Computed values

| compound | space group | system | theory | remark | result | experiment |
|---|---|---|---|---|---|---|
| AgCrO4 | #2 | temperature: 300 | Boltzmann equation in PET-OMat, on a structure that the potential relaxed and DFT didn't | - | average fractional linewidth Γ/ω at T = 300 K from the phonon BTE with an ML potential 5.21 %; fractional contribution of the wave-like channel to κ_ph at T = 300 K from the BTE using a machine-learning potential (MLP) 15.34 %; 4-phonon scattering normalised by total scattering for heat-transporting modes at 300 K (phonon Boltzmann equation, MLFF) 24.3 %; phonon mean free path at which the normalized cumulative κ_L reaches 0.5 (BTE with an MLFF, T = 300 K) 11.9 nm | - |
| FeIr2 | #71 | - | r²SCAN | - | calculated bandgap energy 0.0 eV | - |
| MgPd7Au4 | P-1 | - | r²SCAN | - | E_form -0.2 eV atom⁻¹ | - |
| Ti3Mn2Cd | #123 | - | r²SCAN | - | volume 15 Å3/atom | - |
| Ag2HgSnTe4 | #121 | - | HSE | - | calculated minimum vertical gap between the valence and conduction bands 0.26 eV | - |
| Sr2Fe3O8 | #2 | - | HSE | - | calculated bandgap energy 2.3 eV | - |
| magnesium niobate (MgNb2O6) | #60 | - | phonons at Γ and the response to a field (r²SCAN) | - | zero-frequency dielectric constant ε(0) given to AMSET 21.7; effective polar optical phonon energy ħω_po 78 meV | - |
| Sr2Sb(001) surface | #139 | - | r²SCAN+rVV10 | - | electron work function 1.9 eV | - |
| CuAu2AsO4 | #1 | temperature: 300 | PET-OMAD, anharmonic (SCPH), on a structure that the potential relaxed and DFT didn't | - | lowest static mode wavenumber in the superlattice at 300 K from SCPH using a machine-learned force field 10 cm⁻¹; lowest static phonon frequency among unit-cell-doubling modes at 300 K from SCPH using a machine-learning interatomic potential 10 cm⁻¹; static SCPH frequency of the lowest zone-center optical mode (when polar) at 300 K using an MLIP 46 cm⁻¹; anharmonicity measure σ including zero-point motion at 300 K from SCPH with a machine-learned potential 0.287; SCPH phonon free energy at 300 K using a machine learning interatomic potential 1.2 meV per atom; onset temperature of phonon stability (SCPH, ML potential) 0.0 K | - |
| Mn3Ga2Al(131) surface | #65 | - | r²SCAN | - | electron work function 4.6 eV | - |
| TiGeO4 | Cmmm | - | Boltzmann equation in r²SCAN | - | wave-like tunneling fraction of the lattice thermal conductivity at 300 K from the Boltzmann transport equation with r2SCAN 2.54 %; anisotropy factor κ_lat(max)/κ_lat(min) at T = 300 K from the BTE with the r2SCAN meta-GGA 2.14; lowest directional κ_L at 300 K (r2SCAN, phonon BTE) 12.90 W/m-K; mean ratio of phonon line width to phonon frequency at 300 K (DFT-BTE, r2SCAN) 2.36 %; Tr(κ_L)/3 at 300 K from DFT (r2SCAN) and the Boltzmann transport equation 19.02 W/m-K; mean phonon thermal conductivity κ_ph at 300 K and 20 nm grain size calculated with the r2SCAN functional 8.59 W/m-K | - |
| Cd4ZnS5 | Cmc21 | (010) surface | r²SCAN | - | valence band maximum below the vacuum level 6.2 eV | - |
| C14 Ta2Ni3Si(11-21) surface | - | - | r²SCAN | - | γ_surf 2.8 J/m² | - |
| Pd2AsTe | #14 | - | r²SCAN | - | root-mean-square Fermi speed ⟨v_F²⟩^(1/2) 4.03 10⁵ m/s; plasma frequency along the a axis 3.33 eV; unscreened plasma frequency along b 3.00 eV; plasma frequency ω_p along c 3.22 eV | - |
| ZrRh6Ge4 | #187 | - | phonons alone in r²SCAN, at 300 K | - | conduction-electron mean free path at 300 K calculated with r2SCAN plus any correction for spin-orbit interaction 5.0 nm; ρ_ph(300 K) 47.71 μΩ cm | - |
| ThCr2Si2-type BaNi2As2 | - | - | r²SCAN+rVV10 | - | ratio of the second-largest to the largest principal plasma energy 1; planar-surface α_s 48 %; visible light transmittance of a film 10 nm thick 48 %; localized surface plasmon resonance quality factor −ε_1/ε_2 at 633 nm 0.00; reflectance at 633 nm 41 %; ΔR between polarizations at 633 nm 3 points | - |
| CaBi3O6 | #148 | - | r²SCAN, from the optical spectrum | - | intraband plasma frequency 2.69 eV | - |
| CuMgInTe3 | #20 | temperature: 300 | Boltzmann equation in PET-MAD, on a structure that the potential relaxed and DFT didn't | - | fractional contribution of the wave-like channel to κ_ph at T = 300 K from the BTE using a machine-learning potential (MLP) 1.18 %; 4-phonon scattering normalised by total scattering for heat-transporting modes at 300 K (phonon Boltzmann equation, MLFF) 16.4 %; phonon mean free path at which the normalized cumulative κ_L reaches 0.5 (BTE with an MLFF, T = 300 K) 195.9 nm; κ_ph(300 K) along a from Boltzmann transport with a machine-learned force field 6.29 W/m-K; lattice thermal conductivity κ_b at 300 K from BTE calculations with an ML potential 8.78 W/m-K; κ_L,c(300 K) from MLIP + phonon BTE 8.59 W/m-K | - |
| indium monosulfide (InS) | #58 | - | r²SCAN | - | lightest principal electron mass 0.23 m_0; m*_e along the heaviest axis 0.75 m_0; energy separation to the next conduction band at the CBM 0.90 eV; minimum energy separation to the next conduction band for states near the CBM 0.48 eV; absolute CBM offset between spin channels 0.00 eV; effective hole mass m_h* along the direction of smallest mass 0.38 m_0 | electron mass = 0.4 m_e (orthorhombic) |
| BaAgTeF | P4/nmm | - | r²SCAN+rVV10 | - | rigidity modulus 18 GPa; Young's modulus E 49 GPa | - |
| double perovskite Ba2NiMoO6 | Fm-3m | - | harmonic phonons (r²SCAN+U, with PBEsol+U's Born charges) | - | softest zone-centre optic mode frequency (r²SCAN+U, negative when imaginary) 123 cm⁻¹; ω_max(Γ) (r2SCAN+U, no LO-TO splitting) 778 cm⁻¹; lowest phonon frequency at cell-doubling wave vectors (r2SCAN+U, negative if imaginary) 83 cm⁻¹; frequency of the most unstable phonon mode from r²SCAN+U (negative, or 0 if all modes are stable) 0 cm⁻¹; highest lattice vibrational frequency from r2SCAN with a Hubbard U correction 778 cm⁻¹; average vibrational frequency from r2SCAN with a Hubbard U correction 312 cm⁻¹ | - |
| ZrTeS | #156 | - | r²SCAN+rVV10 | without scattering by electrons | lattice contribution to the thermal conductivity along a at 300 K (Boltzmann transport, r2SCAN functional) 12.15 W/m-K; lattice thermal cond. κ_latt ∥ b (T = 300 K, r2SCAN, Boltzmann eq.) 12.15 W/m-K; r2SCAN BTE lattice thermal conductivity along c at 300 K 1.91 W/m-K; average lattice thermal conductivity κ_L at 300 K without isotope scattering (Boltzmann transport equation, r2SCAN) 8.95 W/m-K; κ_lat along the highest-conductivity axis (T = 300 K, r2SCAN+rVV10) 12.2 W/m-K | - |
| LiMgIn(10-10) surface | #156 | - | r²SCAN | perhaps lowered by a distortion | γ_surf 0.6 J/m² | - |
| Li2MgSiSe4 | I-42m | - | r²SCAN+rVV10 | - | rigidity modulus 17 GPa; Young's modulus E 45 GPa | - |